Calculated properties

DFT (r2SCAN) run on sodium thallium selenide (NaTl3Se4) [I422] finished: r2SCAN-calculated ε_inf = 9.36
DFT (PBE) run on Y-Hf-Os-Ir compound Y2Hf3Os3Ir2 [P4mm] finished: volume = 18.5 Å³/atom